Simulation summary

Task: estimate the r2SCAN result for Nb5Pt3B (space group P6_3/mcm, #193).
Answer: calculated density 12.35 g/cm^3, decomposition energy (negative if stable) 43 meV atom⁻¹, cohesive energy Ec 6.80 eV atom⁻¹ and D(EF) 0.74 per eV per atom

Task: estimate the r²SCAN+rVV10 result for manganese chromate (space group I4_1md, #109).
Answer: calculated density 5.12 g/cm^3, decomposition energy (negative if stable) 16 meV atom⁻¹, cohesive energy Ec 5.24 eV atom⁻¹ and D(EF) 0.14 per eV per atom

Q: What does r2SCAN give for LaYAl2O6 (space group R32, #155)?
A: The calculated density is 5.95 g/cm^3, the decomposition energy (negative if stable) is 32 meV atom⁻¹ and the cohesive energy Ec is 6.82 eV atom⁻¹.

Task: estimate the r²SCAN+U result for MnMoO(PO4) (space group C2/c, #15).
Answer: calculated density 4.43 g/cm^3

Task: estimate the r²SCAN+rVV10 result for Ag2TiBr6 (space group R-3, #148).
Answer: calculated density 5.13 g/cm^3, decomposition energy (negative if stable) 25 meV atom⁻¹ and cohesive energy Ec 3.13 eV atom⁻¹

Q: What does PBE give for CsAuHg (space group F-43m, #216)?
A: The calculated density is 5.51 g/cm^3 and the cohesive energy Ec is 1.40 eV atom⁻¹.

Q: What does r²SCAN+U give for MnBO3 (space group C2/c, #15)?
A: The calculated density is 4.14 g/cm^3.

Task: estimate the r²SCAN+rVV10 result for cupric nitrate (space group P-1, #2).
Answer: calculated density 3.12 g/cm^3 and cohesive energy Ec 3.84 eV atom⁻¹

Task: estimate the r2SCAN result for W4GeSi (space group I422, #97).
Answer: calculated density 15.61 g/cm^3, decomposition energy (negative if stable) 193 meV atom⁻¹, cohesive energy Ec 6.62 eV atom⁻¹ and D(EF) 0.67 per eV per atom

Task: estimate the r²SCAN+rVV10 result for TlAu3S2 (space group R-3m, #166).
Answer: calculated density 8.68 g/cm^3 and decomposition energy (negative if stable) 60 meV atom⁻¹

Q: What does r2SCAN give for Sr4PCl5 (space group Immm, #71)?
A: The calculated density is 3.04 g/cm^3, the decomposition energy (negative if stable) is 19 meV atom⁻¹ and the cohesive energy Ec is 4.19 eV atom⁻¹.

Q: What does PBE give for GaAlN2 (space group P3m1, #156)?
A: The calculated density is 4.62 g/cm^3, the decomposition energy (negative if stable) is 6 meV atom⁻¹ and the cohesive energy Ec is 5.05 eV atom⁻¹.